* indium zinc oxide (amorphous, 1 In per 1 Zn), In atom (neighbours O at 2.11, 2.14, 2.18, 2.23 and 2.32 Å; nearest metal Zn at 3.03 Å; 4.65 Å from the defect) at an O vacancy (charge +1; the missing O was bonded to 2 In and 1 Zn; nearest metals In at 1.9 Å, In at 2.0 Å, Zn at 2.1 Å, Zn at 3.4 Å and Zn at 3.4 Å): r²SCAN (remark: not checked against measurements; a learned potential made the glass; it may ionize in a larger cell; this method's Ga and In couplings were 30 to 70% too small in two measured radicals; the isotropic part lacks core polarization; this form is never the stable one in HSE06) ¹¹⁵In Fermi contact hyperfine coupling 166 MHz, smallest-magnitude principal value of the ¹¹⁵In hyperfine tensor 163 MHz, ¹¹⁵In A-tensor principal value (middle by absolute value) 163 MHz, ¹¹⁵In hyperfine coupling tensor principal component (largest in magnitude) 172 MHz
* amorphous indium gallium zinc oxide with an atomic ratio of In:Ga:Zn = 5:1:6, In atom (neighbours O at 2.07, 2.15, 2.17, 2.20, 2.28 and 2.30 Å; nearest metal Zn at 2.90 Å; 3.91 Å from the defect) at interstitial H (charge 0; as H on metal; nearest metals Zn at 1.6 Å, Zn at 1.8 Å, Zn at 2.4 Å, Zn at 3.2 Å and Zn at 3.3 Å): HSE06 on r2SCAN geometries (remark: a learned potential made the glass; the structure isn't a minimum in HSE06; this method's Ga and In couplings were 30 to 70% too small in two measured radicals; the isotropic part lacks core polarization; this form is never the stable one in HSE06) ¹¹⁵In Fermi contact hyperfine coupling -48.7 MHz, smallest-magnitude principal value of the ¹¹⁵In hyperfine tensor -48.3 MHz, ¹¹⁵In A-tensor principal value (middle by absolute value) -48.7 MHz, ¹¹⁵In hyperfine coupling tensor principal component (largest in magnitude) -49.1 MHz
* amorphous InGaZnO4 (cooled at 270 K/ps), In atom (neighbours O at 2.12, 2.18, 2.20, 2.21 and 2.32 Å; nearest metal Ga at 3.02 Å; 3.52 Å from the defect) at an O vacancy holding one H (charge 0; as H on metal; the missing O was bonded to 2 In and 2 Zn; nearest metals Zn at 1.9 Å, In at 2.0 Å, In at 2.5 Å, Zn at 2.8 Å and In at 3.5 Å): r²SCAN (remark: not checked against measurements; a learned potential made the glass; this method's Ga and In couplings were 30 to 70% too small in two measured radicals; the isotropic part lacks core polarization; this form is never the stable one in HSE06) ¹¹⁵In Fermi contact hyperfine coupling 213 MHz, smallest-magnitude principal value of the ¹¹⁵In hyperfine tensor 172 MHz, ¹¹⁵In A-tensor principal value (middle by absolute value) 177 MHz, ¹¹⁵In hyperfine coupling tensor principal component (largest in magnitude) 291 MHz
* amorphous indium gallium zinc oxide with an atomic ratio of In:Ga:Zn = 10:1:1, In atom (neighbours O at 2.04, 2.17, 2.26, 2.28 and 2.29 Å; nearest metal In at 2.99 Å; 2.83 Å from the defect) at an O vacancy holding one H (charge 0; as H on metal; the missing O was bonded to 4 In; nearest metals In at 1.9 Å, In at 2.3 Å, Zn at 2.6 Å, In at 2.8 Å and In at 2.9 Å): LAK on r2SCAN geometries (remark: not checked against measurements; a learned potential made the glass; it may ionize in a larger cell; the isotropic part lacks core polarization; this form is never the stable one in HSE06) ¹¹⁵In Fermi contact hyperfine coupling 1354 MHz, smallest-magnitude principal value of the ¹¹⁵In hyperfine tensor 1302 MHz, ¹¹⁵In A-tensor principal value (middle by absolute value) 1306 MHz, ¹¹⁵In hyperfine coupling tensor principal component (largest in magnitude) 1454 MHz
* indium gallium oxide (amorphous, 1 In per 2 Ga), In atom (neighbours O at 2.05, 2.12, 2.13, 2.13 and 2.32 Å; nearest metal In at 3.35 Å; 3.89 Å from the defect) at an O vacancy holding one H (charge 0; as H on metal; the missing O was bonded to 3 In and 1 Ga; nearest metals Ga at 1.8 Å, In at 2.2 Å, In at 2.4 Å, In at 2.8 Å and Ga at 3.0 Å): HSE06 on r2SCAN geometries (remark: not checked against measurements; a learned potential made the glass; this method's Ga and In couplings were 30 to 70% too small in two measured radicals; the isotropic part lacks core polarization; this form is never the stable one in HSE06) ¹¹⁵In Fermi contact hyperfine coupling 69.5 MHz, smallest-magnitude principal value of the ¹¹⁵In hyperfine tensor 67.4 MHz, ¹¹⁵In A-tensor principal value (middle by absolute value) 67.5 MHz, ¹¹⁵In hyperfine coupling tensor principal component (largest in magnitude) 73.7 MHz
* amorphous indium gallium zinc oxide with an atomic ratio of In:Ga:Zn = 3:1:2, In atom (neighbours O at 2.04, 2.13, 2.16, 2.26, 2.33 and 2.37 Å; nearest metal Zn at 3.03 Å; 3.87 Å from the defect) at interstitial H (charge 0; as H on metal; nearest metals Zn at 1.7 Å, Zn at 1.8 Å, Zn at 3.0 Å, In at 3.6 Å and In at 3.7 Å): HSE06 on r2SCAN geometries (remark: a learned potential made the glass; the structure isn't a minimum in HSE06; this method's Ga and In couplings were 30 to 70% too small in two measured radicals; the isotropic part lacks core polarization; this form is never the stable one in HSE06) ¹¹⁵In Fermi contact hyperfine coupling -60.7 MHz, smallest-magnitude principal value of the ¹¹⁵In hyperfine tensor -60.1 MHz, ¹¹⁵In A-tensor principal value (middle by absolute value) -60.7 MHz, ¹¹⁵In hyperfine coupling tensor principal component (largest in magnitude) -61.4 MHz
* amorphous In-Zn oxide (In:Zn = 1:5), In atom (neighbours O at 2.11, 2.12 and 2.18 Å; nearest metal Zn at 2.85 Å; 1.72 Å from the defect) with the most spin in its sphere at an O vacancy holding one H (charge 0; as H on metal; the missing O was bonded to 1 In and 2 Zn; nearest metals In at 1.7 Å, Zn at 2.2 Å, Zn at 2.5 Å, Zn at 2.6 Å and Zn at 3.1 Å): LAK on r2SCAN geometries (remark: not checked against measurements; a learned potential made the glass; the isotropic part lacks core polarization; this form is never the stable one in HSE06) ¹¹⁵In Fermi contact hyperfine coupling 4558 MHz, smallest-magnitude principal value of the ¹¹⁵In hyperfine tensor 4448 MHz, ¹¹⁵In A-tensor principal value (middle by absolute value) 4453 MHz, ¹¹⁵In hyperfine coupling tensor principal component (largest in magnitude) 4772 MHz
* amorphous indium gallium zinc oxide with an atomic ratio of In:Ga:Zn = 1:4:1, In atom (neighbours O at 2.14, 2.15, 2.16, 2.22 and 2.23 Å; nearest metal Ga at 3.00 Å; 4.3 Å from the defect) at an O vacancy (charge +1; the missing O was bonded to 1 In and 2 Ga; nearest metals In at 1.2 Å, Ga at 2.6 Å, Ga at 3.1 Å, Ga at 3.3 Å and Zn at 3.4 Å): r²SCAN (remark: not checked against measurements; a learned potential made the glass; this method's Ga and In couplings were 30 to 70% too small in two measured radicals; the isotropic part lacks core polarization; this form is never the stable one in HSE06) ¹¹⁵In Fermi contact hyperfine coupling 74.0 MHz, smallest-magnitude principal value of the ¹¹⁵In hyperfine tensor 73.5 MHz, ¹¹⁵In A-tensor principal value (middle by absolute value) 74.0 MHz, ¹¹⁵In hyperfine coupling tensor principal component (largest in magnitude) 74.6 MHz
* amorphous indium gallium zinc oxide with an atomic ratio of In:Ga:Zn = 1:2:1, In atom (neighbours O at 2.18, 2.19, 2.20, 2.21, 2.24 and 2.27 Å; nearest metal Ga at 2.98 Å; 5.17 Å from the defect) at an O vacancy (charge +1; the missing O was bonded to 1 In and 2 Ga; nearest metals Ga at 1.8 Å, Ga at 2.3 Å, In at 3.3 Å, In at 3.3 Å and Ga at 3.5 Å): r²SCAN (remark: not checked against measurements; a learned potential made the glass; this method's Ga and In couplings were 30 to 70% too small in two measured radicals; the isotropic part lacks core polarization; this form is never the stable one in HSE06) ¹¹⁵In Fermi contact hyperfine coupling 51.8 MHz, smallest-magnitude principal value of the ¹¹⁵In hyperfine tensor 50.9 MHz, ¹¹⁵In A-tensor principal value (middle by absolute value) 51.1 MHz, ¹¹⁵In hyperfine coupling tensor principal component (largest in magnitude) 53.3 MHz
* amorphous indium gallium zinc oxide with an atomic ratio of In:Ga:Zn = 3:1:1, In atom (neighbours O at 2.06, 2.11, 2.14, 2.16 and 2.20 Å; nearest metal In at 3.20 Å; 4.74 Å from the defect) at an O vacancy (charge +1; the missing O was bonded to 3 In and 1 Ga; nearest metals In at 1.9 Å, Ga at 2.0 Å, In at 2.7 Å, In at 2.7 Å and In at 3.6 Å): r²SCAN (remark: not checked against measurements; a learned potential made the glass; this method's Ga and In couplings were 30 to 70% too small in two measured radicals; the isotropic part lacks core polarization; this form is never the stable one in HSE06) ¹¹⁵In Fermi contact hyperfine coupling 88.1 MHz, smallest-magnitude principal value of the ¹¹⁵In hyperfine tensor 85.6 MHz, ¹¹⁵In A-tensor principal value (middle by absolute value) 86.2 MHz, ¹¹⁵In hyperfine coupling tensor principal component (largest in magnitude) 92.4 MHz
* amorphous indium gallium zinc oxide with an atomic ratio of In:Ga:Zn = 1:3:2, In atom (neighbours O at 2.07, 2.12, 2.14, 2.19 and 2.33 Å; nearest metal Ga at 3.00 Å; 2.27 Å from the defect) at an O vacancy (charge +1; the missing O was bonded to 2 In and 2 Zn; nearest metals In at 1.9 Å, In at 2.3 Å, Zn at 2.3 Å, Zn at 2.4 Å and Zn at 3.4 Å): r²SCAN (remark: not checked against measurements; a learned potential made the glass; this method's Ga and In couplings were 30 to 70% too small in two measured radicals; the isotropic part lacks core polarization; this form is never the stable one in HSE06) ¹¹⁵In Fermi contact hyperfine coupling 263 MHz, smallest-magnitude principal value of the ¹¹⁵In hyperfine tensor 262 MHz, ¹¹⁵In A-tensor principal value (middle by absolute value) 263 MHz, ¹¹⁵In hyperfine coupling tensor principal component (largest in magnitude) 264 MHz
* amorphous indium gallium zinc oxide with an atomic ratio of In:Ga:Zn = 2:1:1, In atom (neighbours O at 2.06, 2.07, 2.08, 2.13 and 2.50 Å; nearest metal Ga at 3.11 Å; 2.34 Å from the defect) at an O vacancy (charge +1; the missing O was bonded to 3 In and 1 Zn; nearest metals In at 2.0 Å, Zn at 2.1 Å, In at 2.3 Å, In at 2.3 Å and In at 3.7 Å): r²SCAN (remark: not checked against measurements; a learned potential made the glass; it may ionize in a larger cell; this method's Ga and In couplings were 30 to 70% too small in two measured radicals; the isotropic part lacks core polarization; this form is never the stable one in HSE06) ¹¹⁵In Fermi contact hyperfine coupling 302 MHz, smallest-magnitude principal value of the ¹¹⁵In hyperfine tensor 293 MHz, ¹¹⁵In A-tensor principal value (middle by absolute value) 294 MHz, ¹¹⁵In hyperfine coupling tensor principal component (largest in magnitude) 320 MHz